Computed values

compound & symmetry & system & functional & remark & result \\
\hline
diamond cubic Si & Fd-3m & interstitial Au, net spin 1 μB at charge 0 and 0 μB at charge -1, in a metastable form at charge 0 & HISS & one charge is never the lowest (negative U); the carrier changes its orbital on the way; one vibration describes it poorly; such barriers missed their lab check, and real ones can be far lower & classical electron-capture energy barrier from the crossing of the configuration-coordinate curves, initial charge 0 0.27 eV \\
the gas-phase ion-pair formation e⁻ + RhO(OH)2 → RhO(OH)⁺ + OH⁻ + e⁻ & - & - & CCSD(T)//ωB97X-D3(BJ) & not checked against measurements; some of this molecule's thresholds have a large triples correction; spin-contaminated & thermochemical threshold E$_{th}$(0 K) 10.70 eV \\
amorphous Si$_{28}$B$_{6}$P$_{4}$O$_{75}$ (BPSG, 3 B : 2 P : 14 Si) & - & one H2 molecule & PBE0-D3(BJ) on r2SCAN+rVV10 geometries & not checked against measurements; the glass is a bond-switching model; in some cells one of the path's saddles is unconfirmed, so the barrier may be too low & overall permeation barrier along the optimal minimum-energy path (MEP) through the glass, referenced to the isolated gas species (5-cell median) 0.23 eV; overall diffusion barrier along the optimal minimum-energy path (MEP) through the glass, referenced to the lowest-energy site (5-cell median) 0.38 eV \\
clean TiN(100) & - & reaction Ru(tmm)(CO)3 → Ru(tmm)(CO)2* + CO* (Ru(tmm)(CO)3 = tricarbonyl(trimethylenemethane)ruthenium) at a full inhibitor layer of benzenethiol (bound by PhSH → C6H5S* + ½ H2; 2.8 per nm²), less one molecule per cell,, supercell area of 1.78 nm² & r2SCAN+rVV10 & a spectator ligand has slipped on or left its metal; an unconfirmed saddle & Bader net atomic charge of the reacting Ti at the saddle point 1.88 e; Bader net atomic charge of the reacting Ru at the saddle point 0.87 e; Bader net atomic charge of the reacting C at the saddle point 0.76 e \\